First-principles data

r2SCAN+rVV10 gives the reaction S-S + CH3OH → S-OCH3 + H-S of one molecule with one S-S bond in a-GeS2 (at one 2.05 Å bond picked as typical, with the attacked S bonded to 1 S and 1 Ge, and the leaving S to 1 S and 1 Ge at an angle of 93° to the bond, in the product) (remark: a learned potential made the glass) a distance d between the S at the site of attack and the leaving S of 4.44 Å, a d(S–O) between the attacked atom and the O from the molecule of 1.65 Å, a separation between the incoming molecule's O and the transferred H of 4.21 Å and a distance d(S–H) between the leaving and transferred atoms of 1.35 Å.